DFT results

Ga4SrSe7 (C2/c) | MACE-MPA-0+D3(BJ) (machine-learned potential) (remark: without LO-TO splitting) | maximum zone-center phonon frequency (no LO-TO splitting): 277 cm-1